When Sr on La's site next to interstitial H in hexagonal La2O3 (P-3m1) (charge 0, atom: Sr with 7 O at 2.35 to 2.97 Å and 1 H at 2.36 Å, part of the defect) is calculated with r2SCAN meta-GGA, the net Bader charge on Sr in the ground state is 1.55 e.
When one Sr atom on a substrate-free 1T-HfS2 single layer with an isolated S vacancy in the upper atomic plane of S (binding site reached from above the sheet) is calculated with r2SCAN+rVV10, the Sr Bader charge is 1.48 e, the minimum Sr–S distance is 2.91 Å and the minimum Sr–Hf distance is 3.59 Å.